Computed values

Task: estimate the r2SCAN+rVV10 result for the reaction Ti-O + NH3 → Ti-NH2 + H-O of one molecule with one Ti-O bond in TiSi₂O₆ with an amorphous structure (product of attack on a representative 1.79 Å Ti–O bond, attacked Ti initially coordinated by 5 O, leaving O by 2 Ti at 120° to that bond) (remark: a learned potential made the glass; other bonds change too; the attacked bond doesn't fully break).
Answer: atoms-in-molecules (AIM) charge on the Ti undergoing attack 2.28 e, QTAIM charge of the leaving O atom -1.21 e, net atomic charge of the molecule's N from Bader analysis -1.30 e and net Bader charge on the transferring H 0.63 e